Calculated properties

formula	symmetry	case	functional	remark	result
scandium indium nitride ScInN2	-	thin film exposing the (11-20) face, around 7 Å in thickness	DFT (r2SCAN)	-	electron affinity (EA) 3.07 eV
SnGeO4	P2	-	HSE06@PBE	-	theoretical VBM–CBM gap 3.91 eV
WMoRu6	P-6m2	-	DFT-PBEsol	-	average DOS within approximately ±0.4 eV of the Fermi level 0.942 states/eV per atom
strontium nickel germanide SrNi2Ge2	I4/mmm	(100) surface plane, 6.2-Å-thick slab	vdW-DF-C09	-	work function 3.33 eV
lithium palladium antimonide LiPd2Sb	Fm-3m	neutral vacant Li site, 32-atom supercell, elemental reference states	DFT (r2SCAN)	doubtful: it includes the strain energy of another functional's geometry	ΔEf 1.51 eV
CuAu-ordered AlGaAs2	P-4m2	neutral Al vacancy, 32-atom cell, from the pure elements	DFT-PBE	-	ΔEf 3.85 eV
antifluorite Rb2Se(111) slab	Fm-3m	18.4-Å-thick slab	DFT-PBEsol	-	surface energy 0.15 J m⁻²
lead zirconium titanium oxide Pb2ZrTiO6	P4mm	In on the Pb site (site 2 of 2), substituted fraction x = 1/8	DFT (LDA)	doubtful	net magnetic moment of the simulation cell (spin only) 0.929 Bohr magnetons; maximum local spin moment 0.598 Bohr magnetons
titanium molybdenum silicide TiMoSi4	F222	-	r²SCAN+rVV10	-	volume 13.6 Å3/atom
wolframite-type TaInO4(010) slab	-	5.8-Å-thick slab	PW91	-	electron affinity (EA) 4.57 eV
PtIrGeSi	Pmc2_1	neutral interstitial N atom, 32-atom simulation cell	DFT-PBEsol	-	average DOS within approximately ±0.4 eV of the Fermi level 0.204 states/eV per atom
NbSiAs	-	(100) film, about 10 Å thick, with N for the outermost As	DFT-PBEsol	-	average nearest-neighbor distance 2.397 Å; separation of the outermost nuclei along the surface normal 9.065 Å; nearest-neighbour distance from a substitution site to the rest of the slab 2.068 Å
rhombohedral LaOF	-	neutral interstitial Cu atom, 24-atom simulation cell	hybrid DFT (HSE06)	-	theoretical largest energy gap near the Fermi level 2.968 eV; theoretical ε(lowest unoccupied) − ε(highest occupied) 1.209 eV; net magnetic moment of the simulation cell (spin only) 1 Bohr magnetons; maximum local spin moment 0.289 Bohr magnetons
L11 CoPt	R-3m	(11-20) surface, 5.3 Å film	DFT-PBEsol	-	average nearest-neighbor distance 2.470 Å; film thickness (nucleus to nucleus) 3.948 Å; smallest interatomic separation 2.417 Å
anti-CdI2-type Ti2O(10-10) slab	-	10.3-Å-thick slab	DFT (LDA)	doubtful: it includes the strain energy of another functional's geometry	surface energy 3.01 J m⁻²
Cu3Au-type Pt3V(111) slab	-	4.5-Å-thick slab	DFT-PBEsol	-	average nearest-neighbor distance 2.524 Å; film thickness (nucleus to nucleus) 2.323 Å; smallest interatomic separation 2.524 Å